First-principles data

With r2SCAN, we obtain for ScZr$_3$Y$_4$P$_4$ in C2/m a density of states within about 0.4 eV of the Fermi energy of 0.869 states/eV per atom, a highest Gamma-point phonon wavenumber of the calculated cell of 284.2 cm-1 and an E$_{mix}$ (ref. YScP and YZrP, both I4/mmm) of 12.01 meV atom⁻¹.
Calculations on Pt$_7$Mn in I4/mmm with PBEsol yield a density of states within about 0.4 eV of the Fermi energy of 1.084 states/eV per atom and a largest on-site spin moment of 3.918 μ_B.
Calculations on Al$_4$V$_2$Hf in I4/mmm with r2SCAN yield a density of states within about 0.4 eV of the Fermi energy of 0.526 states/eV per atom and a highest Gamma-point phonon wavenumber of the calculated cell of 421.9 cm-1.
With BEEF-vdW, we obtain for CuPt-type AgPd a density of states within about 0.4 eV of the Fermi energy of 0.528 states/eV per atom.
With optB88-vdW, we obtain for Ga$_2$Al$_3$La$_6$Ge in C2 a density of states within about 0.4 eV of the Fermi energy of 1.050 states/eV per atom.
With r²SCAN+SOC, we obtain for Bi$_3$Sn$_2$Hf$_4$Sb$_3$ in Fmm2 a density of states within about 0.4 eV of the Fermi energy of 0.362 states/eV per atom and an E$_{mix}$ (ref. Hf$_2$SnSb$_3$ and Hf$_2$SnBi$_3$, both P$\bar{4}$m2) of 33.20 meV atom⁻¹.
With r²SCAN+D3(BJ), we obtain for ordered V$_2$Se$_{0.25}$S$_{0.75}$ in I4mm a density of states within about 0.4 eV of the Fermi energy of 0.696 states/eV per atom, a highest Gamma-point phonon wavenumber of the calculated cell of 387.8 cm-1 and an E$_{mix}$ (ref. V$_2$S and V$_2$Se, both P4/nmm) of 1.574 meV atom⁻¹.
With PBEsol, we obtain for IrRhPt10 in I4/mmm (-1.5% biaxial strain in the (001) plane) a density of states within about 0.4 eV of the Fermi energy of 1.448 states/eV per atom, a strain energy of 7.620 meV atom⁻¹ and a direction-averaged in-plane stress σ$_{ip}$ (positive for tension) of -5.683 GPa.
Calculations on Sn$_3$Ir$_3$Ru$_3$In$_2$Mg in Imm2 with HSE06 yield a density of states within about 0.4 eV of the Fermi energy of 0.149 states/eV per atom and an E$_{mix}$ (ref. MgRuIrSn and InRuIrSn, both F$\bar{4}$3m) of -33.20 meV atom⁻¹.
With mBEEF, we obtain for Sn$_4$CGe$_3$ in Amm2 a density of states within about 0.4 eV of the Fermi energy of 0.257 states/eV per atom.
With PBEsol, we obtain for YCo2Ge2 in Fmmm a density of states within about 0.4 eV of the Fermi energy of 0.705 states/eV per atom.
Calculations on Nb$_3$Ta$_4$ in P6/mmm with TPSS yield a density of states within about 0.4 eV of the Fermi energy of 0.983 states/eV per atom.